DFT results

| Compound | Symmetry | System | Method | Remark | Result |
|---|---|---|---|---|---|
| HfTa2C3 | P-3m1 | - | PBEsol | - | average volume per atom 11.3 Å^3/atom |
| PdSi | P2_13, cubic | point defect Sn(Si), site fraction 1/16 | PBEsol | doubtful: it includes the strain energy of another functional's geometry | substitution energy 0.35 eV |